DFT results

r2SCAN gives UReO$_{6}$ in No. 62 a V/N of 15.2 Å³/atom.

PBEsol predicts that Ag on P-terminated 2-atomic-layer ZnS on Si(110) has a midgap state density (log10) of 13.54 per eV and cm² and a work per unit area to separate the interface into two free surfaces of 1.18 J m⁻².

r2SCAN gives Ra$_{2}$Pd$_{2}$AuTl in No. 8 a total magnetic moment per atom of 0.00 μB/atom.

PBEsol Born-Oppenheimer dynamics with relativistic knock-on kinematics gives GaSb (Tl knock-on, strain −1%) a threshold electron energy E$_{th}$ for atomic displacement of 462 keV.

HSE06 gives Cs2Cd2O3 in C2/m a calculated band gap E$_{g}$ of 2.35 eV.

HSE06 predicts that cadmium(II) chloride in No. 12 has a calculated band gap E$_{g}$ of 4.41 eV. Measurements on CdCl2 (phase not stated) find a band gap of 6.7 eV (35 K, approximate, onset of interband transition above exciton peak, reflectance).

r2SCAN gives KLuO$_{2}$ in No. 166 a density of 6.72 g/cm^3, a decomposition energy (negative if stable) of -166 meV per atom and a cohesive energy of 5.73 eV atom⁻¹.

PBE-D3 gives CHA-type SiO2 with 2 CF2 bridges a low-frequency dielectric constant of 3.01, a H$_{2}$O binding strength of 41.0 kJ/mol and a density of 1.61 g/cm^3.